First-principles data

Within PET-MAD-S 1.6 (machine-learned potential), MgTi3C (Pm-3m) is found to have an energy of formation of -0.4 eV per atom. Within DFT-PBEsol, hexagonal CuSn₆Sb₂ (P6̄2m) is found to have an energy of formation of 0.0 eV per atom. Within MS0, rhombohedral Cd₃ZnS₂Te₂ (R3m) (remark: doubtful: it includes the strain energy of another functional's geometry) is found to have an energy of formation of -0.5 eV per atom. orthorhombic SrPdCoAl₅ (Imm2) was studied in PET-OMat-S (machine-learned potential), where its energy of formation equals -0.5 eV per atom.